When a surface Ir atom (bonded to O and 9 Ir, and to Ru of the adsorbate; 1.1 Å below the adsorbate-free surface's top heavy atom; one of 3 alike) beside the adsorbed product of the step RuCp2 → Ru(C5H5)* + C5H5* on (111) surface of iridium with 25% of its fcc hollows occupied by oxygen in a 2×2 superstructure (θ = 0.98 nm⁻²) is calculated with RPBE ΔSCF on r²SCAN+rVV10 geometries (remark: its lab check passed, but had no case like this; the product may have lower forms), the core-level Ir 4f7/2 binding energy (from the Fermi level, calibrated to one measured line) is 60.84 eV and the core-level Ir 4f7/2 binding-energy shift (relative to the substrate's own line) is 0.03 eV.